Simulation summary

Compound; Symmetry; Theory; Result
C36 TiCo2; -; r2SCAN; "Ti 3d orbital occupancy per atom 2.9; centre of gravity of the occupied Ti 3d states with respect to the Fermi energy -2.20 eV; Co 3d orbital occupancy per atom 7.8; centre of gravity of the occupied Co 3d states with respect to the Fermi energy -2.86 eV"
La23Mg4Rh7; P63mc; r2SCAN; "La 5d orbital occupancy per atom 2.3; centre of gravity of the occupied La 5d states with respect to the Fermi energy -1.41 eV; La 4f orbital occupancy per atom 0.1; centre of gravity of the occupied La 4f states with respect to the Fermi energy -1.51 eV; Rh 4d orbital occupancy per atom 8.3; centre of gravity of the occupied Rh 4d states with respect to the Fermi energy -2.67 eV"
LaCu3Pd4O12; Im-3; r2SCAN+U; "Pd 4d orbital occupancy per atom 8.0; centre of gravity of the occupied Pd 4d states with respect to the Fermi energy -4.37 eV; O 2p orbital occupancy per atom 4.9; centre of gravity of the occupied O 2p states with respect to the Fermi energy -3.98 eV"
CrTa3(PO4)6; #146; r2SCAN+U; "O 2p orbital occupancy per atom 5.0; O 2p-band center vs. VBM (occupied states) -3.77 eV"
Ga14AlSn; P4/mmm; r2SCAN; "Ga 4s orbital occupancy per atom 1.3; centre of gravity of the occupied Ga 4s states with respect to the Fermi energy -5.16 eV; Ga 4p orbital occupancy per atom 1.8; centre of gravity of the occupied Ga 4p states with respect to the Fermi energy -4.45 eV; Al 3p orbital occupancy per atom 1.7; centre of gravity of the occupied Al 3p states with respect to the Fermi energy -4.51 eV"
Ca2LaGa6; #191; r2SCAN; "La 5d orbital occupancy per atom 2.0; centre of gravity of the occupied La 5d states with respect to the Fermi energy -1.97 eV; La 4f orbital occupancy per atom 0.1; centre of gravity of the occupied La 4f states with respect to the Fermi energy -1.54 eV; Ga 4s orbital occupancy per atom 1.0; centre of gravity of the occupied Ga 4s states with respect to the Fermi energy -6.75 eV"
Tl3LaPu2Te6; C2/m; r2SCAN+rVV10; "Tl 6s orbital occupancy per atom 1.9; Tl 6s-band center vs. VBM (occupied states) -4.71 eV; Tl 6p orbital occupancy per atom 1.0; La 5d orbital occupancy per atom 1.8; La 4f orbital occupancy per atom 0.2; La 4f-band center vs. VBM (occupied states) -1.31 eV"
CuCo4GaSe8; F-43m; r2SCAN; "Cu 3d orbital occupancy per atom 9.7; Cu 3d-band center vs. VBM (occupied states) -2.34 eV; Co 3d orbital occupancy per atom 7.7; Co 3d-band center vs. VBM (occupied states) -1.79 eV; Ga 4s orbital occupancy per atom 1.1; Ga 4s-band center vs. VBM (occupied states) -7.85 eV"
YAsO3; #11; r2SCAN; "Y 4d orbital occupancy per atom 1.1; Y 4d-band center vs. VBM (occupied states) -3.63 eV; As 4s orbital occupancy per atom 1.1; As 4s-band center vs. VBM (occupied states) -7.45 eV; As 4p orbital occupancy per atom 1.7; As 4p-band center vs. VBM (occupied states) -4.45 eV"
Ta3B2; #127; r2SCAN; "Ta 5d orbital occupancy per atom 3.9; centre of gravity of the occupied Ta 5d states with respect to the Fermi energy -2.66 eV; B 2p orbital occupancy per atom 2.6; centre of gravity of the occupied B 2p states with respect to the Fermi energy -3.70 eV"
CaScNi2Al4; #38; r2SCAN; "Sc 3d orbital occupancy per atom 1.8; centre of gravity of the occupied Sc 3d states with respect to the Fermi energy -1.80 eV; Ni 3d orbital occupancy per atom 8.9; centre of gravity of the occupied Ni 3d states with respect to the Fermi energy -2.16 eV; Al 3p orbital occupancy per atom 2.5; centre of gravity of the occupied Al 3p states with respect to the Fermi energy -2.89 eV"
Ba3YFe2O9; P-3m1; r2SCAN+U; "O 2p orbital occupancy per atom 5.1; centre of gravity of the occupied O 2p states with respect to the Fermi energy -2.03 eV"